## ordered Ge0.2Si0.8C (R3m, rhombohedral)
rev-vdW-DF2 results
electron effective mass: 0.32 mₑ

## CMo3 (Pnma, orthorhombic)
PET-OMat-S (machine-learned potential) results
formation energy: 0.01 eV atom⁻¹

## WMoS2Se2 (P-6m2), +3% biaxial strain in the (0001) plane, other dimensions held
PBE+D3(BJ) results
mean nearest-neighbour distance: 2.491 Å
minimum distance from Mo to its nearest neighbors: 2.440 Å
maximum first-shell bond length around molybdenum: 2.440 Å

## Ge2HfSiO6 (P4/mmm)
LDA results
computed bandgap: 1.04 eV